Simulation summary

When ordered Hf0.75Zr0.25O2 (P1, triclinic) is calculated with r²SCAN, the percentage lattice strain Δa/a at 1% volume dilatation is 0.29, the percentage b-axis strain at 1% volumetric strain is 0.35 and the percent change in lattice parameter c per 1% change in volume is 0.36. We ran r²SCAN on MgCu2SiS4 (I-42m, tetragonal) and found that its percentage lattice strain Δa/a at 1% volume dilatation is 0.29 and its percent change in lattice parameter c per 1% change in volume is 0.43. We ran r²SCAN on YGe (Pnma) and found that its percentage lattice strain Δa/a at 1% volume dilatation is 0.30, its percentage b-axis strain at 1% volumetric strain is 0.36 and its percent change in lattice parameter c per 1% change in volume is 0.34. We ran r²SCAN on ZnMg2Se2S (Cmc21, orthorhombic) and found that its percentage lattice strain Δa/a at 1% volume dilatation is 0.31, its percentage b-axis strain at 1% volumetric strain is 0.33 and its percent change in lattice parameter c per 1% change in volume is 0.35. When NbLaBa2O6 (C2/m, monoclinic) is calculated with r²SCAN, the percentage lattice strain Δa/a at 1% volume dilatation is 0.34, the percentage b-axis strain at 1% volumetric strain is 0.38 and the percent change in lattice parameter c per 1% change in volume is 0.25. We ran r²SCAN on RuTi2Sr3O9 (P-3m1, trigonal) and found that its percentage lattice strain Δa/a at 1% volume dilatation is 0.33 and its percent change in lattice parameter c per 1% change in volume is 0.33. When BaMn3P3O12 (Imma, orthorhombic) is calculated with r2SCAN+U, the percentage lattice strain Δa/a at 1% volume dilatation is 0.26, the percentage b-axis strain at 1% volumetric strain is 0.41 and the percent change in lattice parameter c per 1% change in volume is 0.33. We ran r²SCAN on NbNiGe (Pnma) and found that its percentage lattice strain Δa/a at 1% volume dilatation is 0.37, its percentage b-axis strain at 1% volumetric strain is 0.26 and its percent change in lattice parameter c per 1% change in volume is 0.37. We ran r²SCAN on calcium selenate (Cmce, orthorhombic) and found that its percentage lattice strain Δa/a at 1% volume dilatation is 0.33, its percentage b-axis strain at 1% volumetric strain is 0.40 and its percent change in lattice parameter c per 1% change in volume is 0.27. We ran r²SCAN on FeScGe (P-62m, hexagonal) and found that its percentage lattice strain Δa/a at 1% volume dilatation is 0.35 and its percent change in lattice parameter c per 1% change in volume is 0.29. When MnZnSe2 (P3m1, trigonal) is calculated with r²SCAN, the percentage lattice strain Δa/a at 1% volume dilatation is 0.37 and the percent change in lattice parameter c per 1% change in volume is 0.26. We ran r2SCAN+rVV10 on CrP2Se6 (R3, rhombohedral) and found that its percentage lattice strain Δa/a at 1% volume dilatation is 0.17 and its percent change in lattice parameter c per 1% change in volume is 0.67. When InPd2Y2 (P4/mbm, tetragonal) is calculated with r²SCAN, the percentage lattice strain Δa/a at 1% volume dilatation is 0.30 and the percent change in lattice parameter c per 1% change in volume is 0.40. We ran r²SCAN on Al2AuAgO4 (P-6m2, hexagonal) and found that its percentage lattice strain Δa/a at 1% volume dilatation is 0.39 and its percent change in lattice parameter c per 1% change in volume is 0.23. We ran r²SCAN on Li2B4O7 (I41cd) and found that its percentage lattice strain Δa/a at 1% volume dilatation is 0.16 and its percent change in lattice parameter c per 1% change in volume is 0.68. We ran r²SCAN on Sn2Y (Cmcm, orthorhombic) and found that its percentage lattice strain Δa/a at 1% volume dilatation is 0.25, its percentage b-axis strain at 1% volumetric strain is 0.53 and its percent change in lattice parameter c per 1% change in volume is 0.22. When eta-Fe5Si3 is calculated with r²SCAN (remark: In frozen waves, with the same functional and other k-points, the mode nearest to the one at 12i cm⁻¹ lies at 99, so that frequency is doubtful), the percentage lattice strain Δa/a at 1% volume dilatation is 0.33 and the percent change in lattice parameter c per 1% change in volume is 0.34. When Mo3CsSe3 (P63/m, hexagonal) is calculated with r2SCAN+rVV10, the percentage lattice strain Δa/a at 1% volume dilatation is 0.46 and the percent change in lattice parameter c per 1% change in volume is 0.08. We ran r²SCAN on Mg2BO3F (Pnma, orthorhombic) and found that its percentage lattice strain Δa/a at 1% volume dilatation is 0.27, its percentage b-axis strain at 1% volumetric strain is 0.45 and its percent change in lattice parameter c per 1% change in volume is 0.29. When Zn3P2S8 (P-4n2) is calculated with r²SCAN, the percentage lattice strain Δa/a at 1% volume dilatation is 0.43 and the percent change in lattice parameter c per 1% change in volume is 0.14. When ZnHf2 (I4/mmm, tetragonal) is calculated with r²SCAN, the percentage lattice strain Δa/a at 1% volume dilatation is 0.33 and the percent change in lattice parameter c per 1% change in volume is 0.34. We ran r²SCAN on CoYGe2 (Cmcm, orthorhombic) and found that its percentage lattice strain Δa/a at 1% volume dilatation is 0.44, its percentage b-axis strain at 1% volumetric strain is 0.25 and its percent change in lattice parameter c per 1% change in volume is 0.31. When InAl11O17 (P63/mmc) is calculated with r²SCAN, the percentage lattice strain Δa/a at 1% volume dilatation is 0.29 and the percent change in lattice parameter c per 1% change in volume is 0.42. When VY2O5 (P212121, orthorhombic) is calculated with r2SCAN+U, the percentage lattice strain Δa/a at 1% volume dilatation is 0.18, the percentage b-axis strain at 1% volumetric strain is 0.44 and the percent change in lattice parameter c per 1% change in volume is 0.38. We ran r2SCAN+rVV10 on SmBr3 (Cmcm) and found that its percentage lattice strain Δa/a at 1% volume dilatation is 0.08, its percentage b-axis strain at 1% volumetric strain is 0.73 and its percent change in lattice parameter c per 1% change in volume is 0.19. We ran r2SCAN+rVV10 on InPSeS3 (P1, triclinic) and found that its percentage lattice strain Δa/a at 1% volume dilatation is 0.42, its percentage b-axis strain at 1% volumetric strain is 0.51 and its percent change in lattice parameter c per 1% change in volume is 0.25. When rhombohedral antimony(III) telluride is calculated with r2SCAN+rVV10, the percentage lattice strain Δa/a at 1% volume dilatation is 0.17 and the percent change in lattice parameter c per 1% change in volume is 0.65. When tetragonal indium monotelluride (I4/mcm, tetragonal) is calculated with r2SCAN+rVV10, the percentage lattice strain Δa/a at 1% volume dilatation is 0.41 and the percent change in lattice parameter c per 1% change in volume is 0.18. When Rh2CoSb (I4/mmm) is calculated with r²SCAN, the percentage lattice strain Δa/a at 1% volume dilatation is 0.37 and the percent change in lattice parameter c per 1% change in volume is 0.25. When Pd5Se (C2/m) is calculated with r²SCAN, the percentage lattice strain Δa/a at 1% volume dilatation is 0.30, the percentage b-axis strain at 1% volumetric strain is 0.31 and the percent change in lattice parameter c per 1% change in volume is 0.32. When Ba3GeO5 (R3m, rhombohedral) is calculated with r²SCAN, the percentage lattice strain Δa/a at 1% volume dilatation is 0.30 and the percent change in lattice parameter c per 1% change in volume is 0.41. When inverse spinel nickel aluminate (Imma, orthorhombic) is calculated with r2SCAN+U, the percentage lattice strain Δa/a at 1% volume dilatation is 0.32, the percentage b-axis strain at 1% volumetric strain is 0.23 and the percent change in lattice parameter c per 1% change in volume is 0.45.